Computed values

r2SCAN+rVV10 predicts that BaHgSe2 [Pa-3, #205] has a ρ of 6.31 g cm⁻³, a formation energy ΔEcp relative to the most competing phases of 45 meV/atom and a cohesive energy Ec of 3.41 eV per atom.
r2SCAN+rVV10 predicts that MgCdBe2Te4 [I-42m, #121] has a ρ of 4.96 g cm⁻³, a formation energy ΔEcp relative to the most competing phases of 61 meV/atom and a cohesive energy Ec of 3.17 eV per atom.
r²SCAN gives Li4Mn2P3 [C2, #5] a ρ of 2.63 g cm⁻³, a formation energy ΔEcp relative to the most competing phases of 39 meV/atom, a cohesive energy Ec of 3.27 eV per atom and a density of states at the Fermi level of 0.21 per eV per atom.
r²SCAN predicts that MnTi4N5 [P4/nmm] has a ρ of 5.53 g cm⁻³, a cohesive energy Ec of 6.25 eV per atom and a density of states at the Fermi level of 0.35 per eV per atom.
r2SCAN+U predicts that LiVMoCl6 [R3, #146] has a ρ of 3.15 g cm⁻³.
r²SCAN predicts that LuFe6Ga6 [Immm] has a ρ of 8.46 g cm⁻³, a formation energy ΔEcp relative to the most competing phases of -21 meV/atom, a cohesive energy Ec of 4.07 eV per atom and a density of states at the Fermi level of 0.39 per eV per atom.
r²SCAN predicts that NaTa2BS2 [R-3m, #166] (spin-paired calculation) has a ρ of 7.99 g cm⁻³, a cohesive energy Ec of 6.01 eV per atom and a density of states at the Fermi level of 0.25 per eV per atom.
r2SCAN+D4 gives Sb3AsS6 [Pmc21, #26] a ρ of 4.33 g cm⁻³ and a formation energy ΔEcp relative to the most competing phases of 21 meV/atom.
r2SCAN+U gives CrRuF7 [P-1] a ρ of 4.36 g cm⁻³ and a formation energy ΔEcp relative to the most competing phases of 55 meV/atom.
r²SCAN predicts that hexagonal Y2O2S [P-3m1] has a ρ of 4.89 g cm⁻³, a formation energy ΔEcp relative to the most competing phases of -105 meV/atom and a cohesive energy Ec of 6.89 eV per atom. In the lab, it shows a density of 4.9 g/cm³ (hexagonal).
r2SCAN+rVV10 gives Cu3BrCl2 [Imm2, #44] a ρ of 4.75 g cm⁻³, a formation energy ΔEcp relative to the most competing phases of 56 meV/atom and a cohesive energy Ec of 3.24 eV per atom.
r2SCAN+rVV10 predicts that double perovskite Cs2AgInBr6 [Fm-3m, #225] has a ρ of 4.88 g cm⁻³, a formation energy ΔEcp relative to the most competing phases of -9 meV/atom and a cohesive energy Ec of 3.00 eV per atom.
r²SCAN gives ThPtAl [Pnma, #62] a ρ of 11.77 g cm⁻³, a formation energy ΔEcp relative to the most competing phases of 59 meV/atom, a cohesive energy Ec of 6.17 eV per atom and a density of states at the Fermi level of 0.80 per eV per atom.
GGA-PBE gives Dy3Ir3Sb2 [Cmcm, #63] a ρ of 12.54 g cm⁻³, a formation energy ΔEcp relative to the most competing phases of 162 meV/atom and a density of states at the Fermi level of 0.56 per eV per atom.
r²SCAN predicts that Cr5Mn2Fe [P4/mmm, #123] has a ρ of 6.81 g cm⁻³, a formation energy ΔEcp relative to the most competing phases of 23 meV/atom, a cohesive energy Ec of 3.55 eV per atom and a density of states at the Fermi level of 0.30 per eV per atom.
r2SCAN+rVV10 gives Y2Tc3NiB4 [P-4m2, #115] (spin-paired calculation) a ρ of 6.96 g cm⁻³, a cohesive energy Ec of 6.28 eV per atom and a density of states at the Fermi level of 0.495 per eV per atom.
r²SCAN gives BaCuScS3 [Cmcm, #63] a ρ of 4.43 g cm⁻³, a formation energy ΔEcp relative to the most competing phases of -75 meV/atom and a cohesive energy Ec of 5.03 eV per atom.
GGA-PBE predicts that VGa3 [I4/mmm, #139] has a ρ of 7.25 g cm⁻³, a formation energy ΔEcp relative to the most competing phases of 53 meV/atom, a cohesive energy Ec of 3.47 eV per atom and a density of states at the Fermi level of 0.25 per eV per atom.
r2SCAN+rVV10 predicts that LuOCl [C2/m, #12] has a ρ of 6.67 g cm⁻³, a formation energy ΔEcp relative to the most competing phases of 227 meV/atom and a cohesive energy Ec of 6.10 eV per atom.
r²SCAN predicts that RbO2 [I4/mmm, #139] has a ρ of 3.37 g cm⁻³ and a density of states at the Fermi level of 0.94 per eV per atom. When RbO2 (tetragonal, I4/mmm) is measured, the density is 3 g/cm³ (298 K).
r²SCAN predicts that HfZr2W6 [I41/amd, #141] has a ρ of 14.68 g cm⁻³, a formation energy ΔEcp relative to the most competing phases of 0 meV/atom, a cohesive energy Ec of 7.43 eV per atom and a density of states at the Fermi level of 0.37 per eV per atom.
r²SCAN predicts that PdSn2Bi [P-3m1, #164] has a ρ of 8.87 g cm⁻³, a formation energy ΔEcp relative to the most competing phases of 56 meV/atom, a cohesive energy Ec of 3.42 eV per atom and a density of states at the Fermi level of 0.35 per eV per atom.
r2SCAN+rVV10 gives Ba3(O2)F4 [C2/m, #12] a ρ of 5.24 g cm⁻³, a formation energy ΔEcp relative to the most competing phases of 18 meV/atom and a cohesive energy Ec of 5.29 eV per atom.
r²SCAN predicts that beryl (Be3Al2Si6O18) has a ρ of 2.63 g cm⁻³, a formation energy ΔEcp relative to the most competing phases of -5 meV/atom and a cohesive energy Ec of 6.44 eV per atom. As measured, Be3Al2Si6O18 (P6/mcc) has a density of 2.72 g/cm³ (beryl (emerald), single crystal).
r²SCAN gives Gd3HCO2 [R-3m, #166] a ρ of 8.23 g cm⁻³, a formation energy ΔEcp relative to the most competing phases of 35 meV/atom and a cohesive energy Ec of 5.98 eV per atom.
r2SCAN+U predicts that Li5Co2F12 [P312, #149] has a ρ of 3.51 g cm⁻³ and a formation energy ΔEcp relative to the most competing phases of 23 meV/atom.
r2SCAN+rVV10 predicts that RbNaSe [P4/nmm] has a ρ of 3.42 g cm⁻³, a formation energy ΔEcp relative to the most competing phases of -47 meV/atom and a cohesive energy Ec of 2.86 eV per atom.
r2SCAN+U gives OsMoCl8 [P2] a ρ of 3.62 g cm⁻³.
r²SCAN gives GeP2 [C2/m, #12] a ρ of 3.28 g cm⁻³ and a cohesive energy Ec of 3.57 eV per atom.
r²SCAN predicts that YHO [Pnma, #62] has a ρ of 4.69 g cm⁻³, a formation energy ΔEcp relative to the most competing phases of -29 meV/atom and a cohesive energy Ec of 5.60 eV per atom.
r²SCAN predicts that Li3Cu2O4 [C2/m] has a ρ of 4.04 g cm⁻³, a formation energy ΔEcp relative to the most competing phases of 6 meV/atom, a cohesive energy Ec of 4.08 eV per atom and a density of states at the Fermi level of 0.26 per eV per atom.
r2SCAN+U gives Cr2V2O7 [P-1, #2] a ρ of 4.81 g cm⁻³.